First-principles data

GGA-PBEsol predicts that Pt4RuZn [P4/mmm, no. 123] has a compression modulus of 265 GPa.
GGA-PBEsol gives Fe2Pd5 [C2/c] (-2.4% uniaxial strain along [010]) an average DOS within approximately ±0.4 eV of the Fermi level of 0.850 states/eV per atom, an electron spin polarization in an energy window around EF of -53.82 %, a largest local spin magnetic moment μ_spin of 3.129 Bohr magnetons, an E_strained − E_unstrained of 4.824 meV/atom and a stress along the uniaxial loading direction (positive for tension) of -4.726 GPa.